First-principles data

1. Y6SiS5 in C2/m: DFT (r2SCAN) fraction of daylight transmitted by a 10-nm-thick film 70 %, width of the hyperbolic region 0.00 eV, interband ε2 averaged over 800–2500 nm 7.2
2. MgZnIn2F6 (magnesium zinc indium fluoride) in Fm-3m: DFT (r2SCAN) calculated bandgap energy 3.03 eV
3. Pt-Au-Al compound Pt9AuAl2 in P4/mmm: DFT (r2SCAN) V/N 15.1 Å^3/atom
4. Sc-Hf-Ru compound Sc2HfRu2 in Cmmm: DFT (r2SCAN) density of states at the Fermi level with spin-orbit coupling 0.40 per eV per atom, binding energy per atom relative to free atoms (SOC included) 5.83 eV per atom
5. Ti2O3 in Cc: r2SCAN+U minimum Ti–O interatomic distance 1.95 Å
6. GdHBrCl in P-3m1: r2SCAN+rVV10 energy separation to the next valence band of the same spin 0.18 eV
7. Hf2Cr4Si5 in Ibam: DFT (r2SCAN) density of states at the Fermi level with spin-orbit coupling 0.46 per eV per atom, binding energy per atom relative to free atoms (SOC included) 4.95 eV per atom
8. SrYAuTe3 (strontium yttrium gold telluride) in Pnma: r2SCAN+rVV10 per-atom electron population of the occupied Y(4d) states 1.9, per-atom electron population of the occupied Au(5d) states 9.8, VBM-referenced center of mass of the occupied Au 5d partial DOS -4.43 eV, per-atom electron population of the occupied Te(5s) states 1.8, VBM-referenced center of mass of the occupied Te 5s partial DOS -11.32 eV, per-atom electron population of the occupied Te(5p) states 4.8